{"compound": "Au5 Pd4", "space_group": "I4/mmm, No. 139", "system": "(100) surface, 8.5-Å-thick slab", "method": "HSE03", "work function [eV]": 5.0}